Calculated properties

## W2MoVTe8 (space group P3m1), neutral Te vacancy (site 2 of 8), 36-atom cell
HSE06 results
computed width of the largest electronic gap close to E$_{F}$: 0.555 eV
computed occupied-unoccupied gap: 0.555 eV
total spin magnetic moment of the cell: 5 μB
maximum local spin moment: 2.162 μB

## BaVAsO$_{6}$ (space group P312), neutral Li interstitial defect, 27-atom cell
DD-r²SCANH results
computed width of the largest electronic gap close to E$_{F}$: 1.881 eV
computed occupied-unoccupied gap: 0.000 eV
total spin magnetic moment of the cell: 1 μB
maximum local spin moment: 0.346 μB

## In$_{2}$Ga$_{2}$S$_{3}$Se (space group R3m), neutral O interstitial defect, 32-atom cell
rVV10 results
computed width of the largest electronic gap close to E$_{F}$: 0.488 eV
computed occupied-unoccupied gap: 0.488 eV

## Sc$_{2}$InAl$_{2}$N$_{5}$ (space group I4mm), Zr replacing Sc (site 2 of 2), 1 in 10
RS-DDH results
computed width of the largest electronic gap close to E$_{F}$: 0.703 eV
computed occupied-unoccupied gap: 0.000 eV

## monoclinic arsenic(III) telluride, Cu replacing Te (site 3 of 3), 1 in 18
HSE06 results
computed width of the largest electronic gap close to E$_{F}$: 0.575 eV
computed occupied-unoccupied gap: 0.000 eV
lab value: undoped As2Te3 (monoclinic, C2/m): band gap 1.0 eV (0 K)

## keatite (silicon dioxide), Ag replacing Si (site 1 of 2), 1 in 12
vdW-DF-C09 results
computed width of the largest electronic gap close to E$_{F}$: 3.712 eV
computed occupied-unoccupied gap: 0.000 eV
lab value: undoped SiO2 (hexagonal, P3121): band gap 8.9 eV (direct)

## 2H-barium nickel trioxide
MN15 results
computed width of the largest electronic gap close to E$_{F}$: 5.020 eV
computed occupied-unoccupied gap: 5.020 eV

## vanadyl difluoride (space group Pnn2), Mn replacing vanadium, 1 in 8
HSEsol results
remark: doubtful
computed width of the largest electronic gap close to E$_{F}$: 0.644 eV